DFT results

* Ag2IrBr6 [Fm-3m], with the lattice vectors of K2IrBr6: HSE12s density of states N(E) averaged over approximately EF ± 0.2 eV 0.874 states/eV per atom